## half-Heusler ScAuSn
PBE results
remark: doubtful: the gap is so narrow that the bands may be crossed or inverted
calculated E_gap: 0.14 eV

## Pt1 S1 Se3 Sn1, two-dimensional crystal
LDA results
calculated E_gap: 0.83 eV